Calculated properties

When the (011) surface of Sr2Pd2Tl in Immm is calculated with r²SCAN, the surface energy is 0.66 J/m². We ran r2SCAN, with faces that a learned potential relaxed and DFT didn't on LiGdOSe in R-3m (face: (0 0 1)) and found that its formation energy of a 5 nm particle, from slabs that a learned potential relaxed and DFT didn't is -2.515 eV per atom. When H in an interstitial position in tetragonal LaPtGe₃ in I4mm is calculated with r²SCAN, the binding energy of one added H atom is -0.80 eV, the volume that one added H atom takes up is 4.7 Å³ and the change of the cell's net moment with one H atom added is 0.00 μB. When hexagonal BaAuSb in P6₃/mmc is calculated with HSE06, the computed band gap is 0.00 eV. We ran r²SCAN on tetragonal Fe₂CoNi in P4/mmm and found that its density is 8.31 g/cm³, its energy above competing phases is 75 meV/atom, its cohesive energy is 4.77 eV/atom and its states at Fermi level is 1.07 per eV per atom. We ran r²SCAN on HfNi2Si3 in I4/mmm and found that its formation energy is -0.66 eV per atom. We ran r2SCAN+rVV10, against HSE06's band edges on a P dopant on a S site in chalcopyrite copper aluminium disulphide and found that its defect's donor level, below the conduction-band bottom is 3.14 eV. When trigonal In₃SnI₅ in P3̄m1 is calculated with r2SCAN+rVV10, the magnetic moment is 0.00 μB per atom. When tetragonal Ni₃OsIr₂Pt₂ in P4mm is calculated with r²SCAN (remark: the magnetic order is undecided), the magnetic moment is 0.36 μB per atom. When hexagonal Rb₂ZrO₃ (rubidium metazirconate) in P6₃/mcm is calculated with r²SCAN, the formation energy is -2.58 eV per atom. When Se in Al32Ga14B2N48 at −2% strain is calculated with HSE (32% exact exchange), the energy over the unstrained binaries is 125 meV per cation. We ran PBE on cubic zirconium(II) oxide (111) and found that its surface energy is 0.38 J/m². We ran PBEsol on InAs: the InAs(110) surface with 1 O and 2 S added, structure 5c41c2 and found that its energy from the start is 0.19 eV. When cubic ThIrSb in F4̄3m is calculated with r2SCAN+D4, the formation energy is -1.04 eV per atom. We ran r²SCAN on orthorhombic bismuth sulphide and found that its density is 6.55 g/cm³, its energy above competing phases is -83 meV/atom and its cohesive energy is 3.11 eV/atom. As measured, Bi2S3 (Pnma) has a density of 6.82 g/cm³ and a cohesive energy of 1393.7 kJ/mol (298 K, standard enthalpy of atomisation). We ran RPBE on orthorhombic PrRu₂B₂ (111) in Fddd (remark: on (111), nearest to B and Ru) and found that its barrier to splitting gaseous N2 in RPBE is 0.68 eV, its barrier to splitting adsorbed N2 in RPBE is 1.54 eV, its transition-state energy for splitting N2 in RPBE is 0.68 eV and its energy of N2's fragments side by side in RPBE is -0.39 eV. We ran HSE06+D3 on trigonal AlSiAsSe in P3̄m1 and found that its formation energy is -0.43 eV per atom. We ran r2SCAN+U on NaMn2O4 in P2/m and found that its volume is 12.2 Å³ per atom. We ran r²SCAN on triclinic Na₉Li₁₉Si₇O₂₈ in P1 and found that its formation energy is -2.44 eV per atom. When TiC metal gate on 2.2 nm HfO₂ over a 0.4 nm SiO₂ interfacial layer (3 O-plane and 4 contact-plane sites vacant, 1 N and 2 O incorporated in the second plane) is calculated with PBE, the work of separation is 9.03 J/m². We ran r2SCAN+rVV10 on trigonal NaLiTiF₆ in P312 and found that its volume is 11.9 Å³ per atom. We ran r²SCAN on the (110) face of orthorhombic CaB₄O₇ (calcium tetraborate) in Pmn2₁ and found that its surface energy is 1.03 J/m². We ran r²SCAN on LiCo(CO3)2 in R-3 and found that its density is 3.63 g/cm³, its energy above competing phases is -12 meV/atom and its cohesive energy is 5.42 eV/atom. When tetragonal LuYV₂O₈ in I4̄m2 is calculated with r²SCAN, the volume is 13.0 Å³ per atom.